Computed values

formula, case, theory, remark, initial-state Zn 1s binding-energy shift (relative to its element's mean in the defect-free film) [eV], initial-state Zn 1s binding-energy shift (relative to the same atom without the defect) [eV]
underdense amorphous InGaZnO4 of density 5.53 g/cm³, "Zn atom (bonded to 4 O; 3.75 Å from the defect) at interstitial H (charge -1; as a hydroxyl; nearest metals Ga at 2.6 Å, Ga at 2.7 Å, Zn at 2.8 Å, In at 2.9 Å and In at 3.0 Å)", r2SCAN, "not checked against measurements; a learned potential made the glass; metals trap two of the electrons, and in HSE06 such forms are almost never as stable as charge +1; includes a lasting rearrangement of the glass; without the cell's charged background, about 0.2 eV higher per unit of positive charge; with the core hole its sign may differ", 0.36, -0.03